At the ωB97M-V//ωB97X-D3(BJ) level, the gas-phase DI process e⁻ + SnF4(OH2) → 2e⁻ + SnF4⁺ + H2O (remark: not checked against measurements) shows a thermochemical threshold at 0 K of 14.74 eV. At the r2SCAN-D4//ωB97X-D3(BJ) level, the gas-phase ion-pair formation e⁻ + IrMe(CO)3 → IrMe(CO)2⁻ + CO⁺ + e⁻ (remark: not checked against measurements) shows a thermochemical threshold at 0 K of 14.06 eV. According to B2GP-PLYP-D3(BJ)//ωB97X-D3(BJ), the gas-phase dissociative ionization e⁻ + Ta(NtBu)(NEtMe)2 → Ta(NtBu)(NEtMe) + NEtMe⁺ (rearranged) + 2 e⁻ (remark: not checked against measurements) has a thermochemical threshold at 0 K of 9.12 eV. At the PBE0-D3(BJ)//ωB97X-D3(BJ) level, the gas-phase dissociative ionization e⁻ + LaMeCl2 → LaCl2 + CH3⁺ + 2 e⁻ (remark: not checked against measurements) shows a thermochemical threshold at 0 K of 12.70 eV. At the B2GP-PLYP-D3(BJ)//ωB97X-D3(BJ) level, the gas-phase dissociative ionization e⁻ + APTES → CH3CH2OSi(OCH2CH3)CH2CH2CH2NH2 + OEt⁺ (rearranged) + 2 e⁻ (parent molecule: (3-aminopropyl)triethoxysilane) (remark: not checked against measurements) shows a thermochemical threshold at 0 K of 11.46 eV. At the r2SCAN-D4//ωB97X-D3(BJ) level, the loss of F⁻ from CoHF2 on gas-phase electron attachment to leave neutral CoHF (remark: not checked against measurements) shows a thermochemical threshold at 0 K of 0.92 eV. At the ωB97M-V//ωB97X-D3(BJ) level, the gas-phase dissociative electron attachment e⁻ + Hf(NH2)2(NMe2) → Hf(NH2)2 + NMe2⁻ (remark: not checked against measurements; the spin-orbit correction may lower a closed shell slightly too much) shows a thermochemical threshold at 0 K of 3.23 eV. According to ωB97M-V//ωB97X-D3(BJ), the gas-phase DI process e⁻ + Ru(CO)5 → 2e⁻ + Ru(CO)4⁺ + CO (remark: not checked against measurements; far from the other functionals) has a thermochemical threshold at 0 K of 8.42 eV. According to ωB97M-V//ωB97X-D3(BJ), the gas-phase dissociative ionization e⁻ + Ir(EtCp)(cod) → Ir(cod) + EtCp⁺ + 2 e⁻ (cod: 1,5-cyclooctadiene) (remark: not checked against measurements; a ground state's spin is unsure) has a thermochemical threshold at 0 K of 13.04 eV. At the CCSD(T)//ωB97X-D3(BJ) level, the gas-phase dissociative electron attachment e⁻ + SiMe3(NH2) → SiMe3 + NH2⁻ (remark: not checked against measurements) shows a thermochemical threshold at 0 K of 3.92 eV. At the ωB97M-V//ωB97X-D3(BJ) level, the gas-phase dissociative electron attachment e⁻ + AlCl(NHtBu) → Al(NHtBu) + Cl⁻ (remark: not checked against measurements) shows a thermochemical threshold at 0 K of -0.38 eV. At the B2GP-PLYP-D3(BJ)//ωB97X-D3(BJ) level, the gas-phase DI process e⁻ + NbF5(OH2) → 2e⁻ + NbF5⁺ + H2O (remark: not checked against measurements) shows a thermochemical threshold at 0 K of 14.04 eV. According to PBE0-D3(BJ)//ωB97X-D3(BJ), the gas-phase dissociative ionization e⁻ + C2H2 → CH⁺ + CH + 2 e⁻ (parent molecule: acetylene) has a thermochemical threshold at 0 K of 20.94 eV. At the PBE0-D3(BJ)//ωB97X-D3(BJ) level, the loss of Cl⁻ from InCl2(NC4H8) on gas-phase electron attachment to leave neutral InCl(NC4H8) (ligand: pyrrolidino) (remark: not checked against measurements) shows a thermochemical threshold at 0 K of -0.01 eV. At the PBE0-D3(BJ)//ωB97X-D3(BJ) level, dissociative electron ionisation of an isolated H2S molecule giving neutral SH, H⁺ and 2 outgoing electrons (remark: not checked against measurements) shows a thermochemical threshold at 0 K of 17.39 eV. At the PBE0-D3(BJ)//ωB97X-D3(BJ) level, the gas-phase dissociative ionization e⁻ + AlHMeCl → AlHMe⁺ + Cl + 2 e⁻ (remark: not checked against measurements) shows a thermochemical threshold at 0 K of 11.76 eV. At the ωB97M-V//ωB97X-D3(BJ) level, the gas-phase dissociative electron attachment e⁻ + AlMeCl → AlMe + Cl⁻ (remark: not checked against measurements) shows a thermochemical threshold at 0 K of -0.08 eV. According to B2GP-PLYP-D3(BJ)//ωB97X-D3(BJ), the gas-phase negative-ion formation process AgI + e⁻ → I⁻ + Ag (remark: not checked against measurements) has a thermochemical threshold at 0 K of -0.54 eV. At the r2SCAN-D4//ωB97X-D3(BJ) level, the gas-phase dissociative electron attachment e⁻ + SiF3(OtBu) → SiF2(OtBu)⁻ + F (remark: not checked against measurements) shows a thermochemical threshold at 0 K of 5.15 eV. At the CCSD(T)//ωB97X-D3(BJ) level, the gas-phase dissociative electron attachment e⁻ + SiEt2Cl → SiEtCl + C2H5⁻ (remark: not checked against measurements) shows a thermochemical threshold at 0 K of 2.44 eV. According to r2SCAN-D4//ωB97X-D3(BJ), the gas-phase dissociative ionization e⁻ + Nb(NtBu)(NEt2)3 → Nb(NEt2)3⁺ (rearranged) + NtBu + 2 e⁻ (remark: not checked against measurements) has a thermochemical threshold at 0 K of 10.26 eV. According to CCSD(T)//ωB97X-D3(BJ), dissociative electron ionisation of an isolated COBr molecule giving neutral CO, Br⁺ and 2 outgoing electrons (remark: not checked against measurements) has a thermochemical threshold at 0 K of 11.51 eV. At the ωB97M-V//ωB97X-D3(BJ) level, the gas-phase ion-pair dissociation e⁻ + BCl2(OH) → BCl(OH)⁺ + Cl⁻ + e⁻ (remark: not checked against measurements) shows a thermochemical threshold at 0 K of 8.56 eV. According to r2SCAN-D4//ωB97X-D3(BJ), gas-phase negative ion formation via e⁻ + BBr2 → BBr⁻ + Br (remark: not checked against measurements) has a thermochemical threshold at 0 K of 2.79 eV. According to PBE0-D3(BJ)//ωB97X-D3(BJ), the gas-phase dissociative electron attachment e⁻ + CH2(SiCl3)2 → SiCl3CH2 + SiCl3⁻ (parent molecule: bis(trichlorosilyl)methane) (remark: not checked against measurements) has a thermochemical threshold at 0 K of 1.02 eV. At the B2GP-PLYP-D3(BJ)//ωB97X-D3(BJ) level, the gas-phase DEA channel Mn(CO)5 + e⁻ → Mn(CO)4⁻ + CO (remark: not checked against measurements) shows a thermochemical threshold at 0 K of -0.78 eV. According to ωB97M-V//ωB97X-D3(BJ), the gas-phase ion-pair formation e⁻ + Mo(NtBu)2Me2 → Mo(NtBu)2Me⁺ + CH3⁻ + e⁻ (remark: not checked against measurements) has a thermochemical threshold at 0 K of 9.46 eV. At the ωB97M-V//ωB97X-D3(BJ) level, the gas-phase dissociative ionization e⁻ + IrCp(CO)(CNMe) → Ir(CO)(CNMe) + Cp⁺ + 2 e⁻ (CNMe: methyl isocyanide) (remark: not checked against measurements) shows a thermochemical threshold at 0 K of 12.07 eV. According to B2GP-PLYP-D3(BJ)//ωB97X-D3(BJ), electron-impact ion-pair formation from gas-phase Ag(PH3) giving PH3⁺ + Ag⁻ (remark: not checked against measurements) has a thermochemical threshold at 0 K of 8.75 eV. According to ωB97M-V//ωB97X-D3(BJ), the gas-phase reaction e + Co(SiCl3)(CO)2 → SiCl3⁺ + Co(CO)2 + 2e (remark: not checked against measurements; the double hybrid and the other functionals disagree; a ground state's spin is unsure) has a thermochemical threshold at 0 K of 10.06 eV. According to B2GP-PLYP-D3(BJ)//ωB97X-D3(BJ), the CoCl2⁻ + AsH3⁺ ion-pair channel of gas-phase CoCl2(AsH3) under electron impact (remark: not checked against measurements; spin-contaminated) has a thermochemical threshold at 0 K of 7.52 eV. At the CCSD(T)//ωB97X-D3(BJ) level, the gas-phase dissociative ionization e⁻ + Si(O)Me → SiMe + O⁺ + 2 e⁻ (remark: not checked against measurements) shows a thermochemical threshold at 0 K of 19.57 eV.